DFT results

compound & functional & remark & Allen-Feldman thermal conductivity at 300 K [W/(m K)] & thermal diffusivity at 300 K [mm²/s] \\
\hline
amorphous Sb$_{18}$Te$_{31}$Se$_{51}$ & r2SCAN+rVV10 & a learned potential made the glass; this method failed its lab check; its conductivities tend to be low & 0.154 & 0.123 \\
amorphous Ge$_{11}$Sb$_{25}$Se$_{64}$ & r2SCAN+rVV10 & a learned potential made the glass; this method failed its lab check; its conductivities tend to be low & 0.152 & 0.117 \\
amorphous 28.2La$_{2}$O$_{3}$·35.9HfO$_{2}$·35.9SrO & r2SCAN+rVV10 & a learned potential made the glass; this method failed its lab check; its conductivities tend to be low & 0.702 & 0.330 \\
amorphous Sb$_{32}$Te$_{68}$ & r2SCAN+rVV10 & a learned potential made the glass; this method failed its lab check; its conductivities tend to be low & 0.173 & 0.151 \\
amorphous 12.2Sc$_{2}$O$_{3}$-22Al$_{2}$O$_{3}$-65.8SiO$_{2}$ (mol%) & r2SCAN+rVV10 & a learned potential made the glass; this method failed its lab check; its conductivities tend to be low & 0.951 & 0.464 \\
amorphous Ge$_{13}$Sb$_{8}$Te$_{79}$ & r2SCAN+rVV10 & a learned potential made the glass; this method failed its lab check; its conductivities tend to be low & 0.137 & 0.120 \\
amorphous 70Al$_{2}$O$_{3}$·30P$_{2}$O$_{5}$ & r2SCAN+rVV10 & a learned potential made the glass; this method failed its lab check; its conductivities tend to be low & 1.04 & 0.483 \\
amorphous 21.2Ga$_{2}$O$_{3}$·40SnO$_{2}$·38.8ZnO & r2SCAN+rVV10 & a learned potential made the glass; this method failed its lab check; its conductivities tend to be low & 0.808 & 0.312 \\
amorphous Si$_{0.72}$Ca$_{0.17}$Mg$_{0.11}$O$_{0.545}$N$_{0.784}$ & r2SCAN+rVV10 & a learned potential made the glass; this method failed its lab check; its conductivities tend to be low & 1.08 & 0.519 \\
amorphous Si$_{78}$C$_{22}$ (at.%, 2.515 g/cc) & r2SCAN+rVV10 & a learned potential made the glass; this method failed its lab check; its conductivities tend to be low & 0.765 & 0.414 \\
amorphous Si70P16Ca14 oxide & r2SCAN+rVV10 & a learned potential made the glass; the cells have voids; this method failed its lab check; its conductivities tend to be low & 0.824 & 0.464 \\
amorphous In50Ge30Si20 oxide & r2SCAN+rVV10 & a learned potential made the glass; this method failed its lab check; its conductivities tend to be low & 0.632 & 0.277 \\